Task: estimate the r2SCAN+rVV10 result for antipolar orthorhombic (Pbca) HfO2 with uncompensated vacancies on 3.12% of the O sites (clamped to the polar phase's (111) plane at -2% biaxial strain, in its own lowest orientation, Hf32O62 cell).
Answer: mean Bader charge of Hf 2.64 e and mean Bader charge of O -1.36 e

Task: estimate the r2SCAN+rVV10 result for the reaction Si-O + HCl → Si-Cl + H-O of one molecule with one Si-O bond in fluorosilicate glass (SiOF) with 7% F (modelled as Si36F8O68) (at one 1.62 Å bond picked for a low product, with the attacked Si bonded to 1 F and 3 O, and the leaving O to 2 Si at an angle of 135° to the bond) (remark: this method missed its lab check on reaction energies; the glass is a bond-switching model).
Answer: free energy of reaction (each gas at 1 bar, 25 °C) 0.32 eV, free energy of reaction (each gas at 1 bar, 400 °C) 0.86 eV and free energy of reaction (each gas at 1 bar, 900 °C) 1.56 eV

Task: estimate the r2SCAN+rVV10 result for the reaction In(CH3)3(g) + NH2* → NH(In(CH3)2)* + CH4(g) (exchange with a surface group; the two bonds swap partners) at a surface In atom on H-passivated InN(0001), except at the reaction site (H adatoms at 0.75 per surface atom, one of them on an adjacent In, 1.30 nm² cell) (remark: the surface rearranged as it relaxed).
Answer: In-N distance at the transition state (a bond that the reaction forms) 3.25 Å, C-H distance at the transition state (a bond that the reaction forms) 1.38 Å, In-C distance at the transition state (a bond that the reaction breaks) 2.45 Å, N-H distance at the transition state (a bond that the reaction breaks) 1.39 Å and lower bound on the transition state's imaginary frequency 1304 cm-1

Q: What does optB88-vdW//rev-vdW-DF2 give for the surface reaction AlCl2(ads) + CoCl2(ads) → AlCl3(ads) + CoCl(ads) on Al/Co-terminated CoAl(110) (remark: the same calculation in rev-vdW-DF2 missed its lab check; the program warned about an electronic state; only an estimate, as no saddle converged)?
A: The activation barrier from the separately adsorbed reactants is 0.07 eV.